Simulation summary

Formula  System  Functional  Remark  Result
CH2CH(a) → CH2C(a) + H(a) on the Si-terminated (112) face of the tetragonal polymorph of MoSi2  -  rev-vdW-DF2  not checked against measurements; the surface itself rearranges  reaction energy at infinite separation of the adsorbed species -0.24 eV
a-HfO2 with a surface OH coverage of 6.7 per nm²  reaction O-[C6H11]* + MoO2Cl2 → O-MoOCl2(O[C6H11])* at a full inhibitor layer of 3-hexyne (bound by hexyne + H* → C6H11*; 2.5 per nm²), A = 1.19 nm² per cell  r2SCAN+rVV10  not checked against measurements; one patch of a glass that a learned potential made  reaction energy before product desorption, relative to the separated reactants -1.24 eV
Al3O3N glass  reaction Al-N + H2O → Al-OH + H-N of one molecule with one Al-N bond, scission of one typical 1.89 Å bond, first shell of attacked Al: 2 O + 2 N, of departing N: 4 Al, Al–N–Al angles involving this bond 95°, 105° and 127°  rev-vdW-DF2 on r2SCAN+rVV10 geometries  the same calculation in r2SCAN+rVV10 missed its lab check on reaction energies; a learned potential made the glass; other bonds change too; the search is unsure in glasses with a metal; the molecule falls apart with no barrier; the attacked bond doesn't fully break  energy of the product minus that of the free molecule plus the empty glass 0.63 eV
the reaction Ni(Me-amd)* + H* → Ni* + HMe-amd* on Si-terminated NiSi2(111)  HMe-amd: N,N'-dimethylacetamidine, Me-amd: N,N'-dimethylacetamidinate  RPBE//rev-vdW-DF2  this method puts whole depositions too far uphill  reaction energy at infinite separation of the adsorbed species 0.70 eV